Calculated properties

bare a-Al<sub>2</sub>O<sub>3</sub>, reaction Al(HCOO)2* + HCOOH(g) → Al(HCOO)3* + H* (on O) at a top Al atom (originally bonded to 3 O), simulation cell with a 1.11 nm² cross-section parallel to the surface
functional: RPBE//r²SCAN+rVV10
remark: not checked against measurements; one patch of a glass that a learned potential made
reaction energy of the ligand's uptake: -0.38 eV

α-AlF<sub>3</sub>(01-12) carrying one AlF<sub>3</sub> adspecies, reaction Al* + F* + Al(CH3)3(g) → Al(CH3)* + AlF(CH3)2(g) at the added Al atom (originally bonded to 5 F), simulation cell with a 1.92 nm² cross-section parallel to the surface
functional: HSE06-D3(BJ)//r²SCAN+rVV10
remark: not checked against measurements
reaction energy of the ligand's uptake: -0.33 eV

a-HfO<sub>2</sub> with an areal fluorine density of 6.7×10¹⁴ cm⁻², reaction Hf(acac)2* + F* + Sn(acac)2(g) → Hf(acac)3* + SnF(acac)(g) at a top Hf atom (originally bonded to 5 F and 1 O), simulation cell with a 1.19 nm² cross-section parallel to the surface
functional: rev-vdW-DF2//r²SCAN+rVV10
remark: not checked against measurements; a state may be metastable; crowded by its periodic images; one patch of a glass that a learned potential made; the surface is metastable, as it has a lower form
reaction energy of the ligand's uptake: -0.22 eV